cubic In₂O₃, Os at the In position, charge +1, spin 1, on the In site with 6 O at a mean 2.18 Å, about Ci symmetry, nucleus: In with 6 O at 2.12 to 2.29 Å, 3.36 Å from the atom with the most spin, mean of 2 alike
functional: DD-PBE0 on HSE06 geometries
indium-115 quadrupole coupling constant eQV_zz/h: 163 MHz
Voronoi atomic spin population ρ: 0.012 electrons

InGaZnO4 [P2/m], N on O's site next to a vacancy of In, Ga and Zn ordered in rows, charge -1, spin 1/2, on the In site with 6 O at a mean 2.19 Å and the O site with 1 Ga and 3 In at a mean 2.15 Å, about C1 symmetry, nucleus: In with 5 O at 2.03 to 2.18 Å, 3.34 Å from the atom with the most spin
functional: PBEsol on HSE06 geometries
remark: this charge is never the stable one
indium-115 quadrupole coupling constant eQV_zz/h: 350 MHz
Voronoi atomic spin population ρ: 0.006 electrons

wurtzite GaN [P63mc], Cd on Ga's site next to In on Ga's site, charge +1, spin 1, about C1 symmetry, nucleus: In with 4 N at 2.10 to 2.12 Å, part of the defect, 5.15 Å from the atom with the most spin
functional: DD-PBE0 on HSE06 geometries
indium-115 quadrupole coupling constant eQV_zz/h: 91.8 MHz
Voronoi atomic spin population ρ: -0.001 electrons

rutile SnO₂ [P4₂/mnm], In–In complex (In_Sn–In_Sn), charge -1, spin 1/2, about Cs symmetry, nucleus: In with 6 O at 2.09 to 2.25 Å, part of the defect, 2.25 Å from the atom with the most spin
functional: PBEsol on HSE06 geometries
indium-115 quadrupole coupling constant eQV_zz/h: 127 MHz
Voronoi atomic spin population ρ: -0.004 electrons